According to DFT-PBEsol, the band of the symmetric Si-C stretch of CH3 bonded to Si (mixed with the symmetric Si-O stretch of O bonded to two Si; one mode per cell) at the reacting site before the step O-SiMe3* + ZnEt2 → O-ZnEt* + SiMe3Et (earlier: SiMe3(NMe2) binds at O-H and loses NMe2 as HNMe2) on α-cristobalite SiO2(101) slab bearing 4.9 single silanols (≡Si-OH) per square nanometer of surface (cell area 1.6 nm²) (remark: such values missed their lab check in r2SCAN+rVV10; less sure, as it couples to atoms that were held) has a harmonic wavenumber of 586 cm-1.

According to DFT-PBEsol, the band of the Hf-N stretch of NH bonded to three Hf (mixed with the bend of NH bonded to three Hf; the higher in wavenumber of 2 such; one mode per cell) at the reacting site after the step N-H* + HfCl4 → N-HfCl3* + HCl on aminated monoclinic HfO2(001) with 3.8 bridging NH2 and 3.8 bridging OH per square nanometre (cell area 1.1 nm²) (remark: such values missed their lab check in r2SCAN+rVV10; the product may have lower forms) has a harmonic wavenumber of 637 cm-1.

At the DFT-PBEsol level, the band of the rock of GeH2 bonded to Ge and Si (mixed with the rock of GeH3 bonded to Ge; one mode per cell) at the reacting site after the step Ge2H6(g) → Ge2H5* + H* (at two bonded surface atoms (bare Si and bare Si)) on otherwise hydrogen-terminated Si(110) surface (cell area 1.3 nm²) (remark: the product may have lower forms; less sure, as it couples to atoms that were held) shows a harmonic wavenumber of 307 cm-1.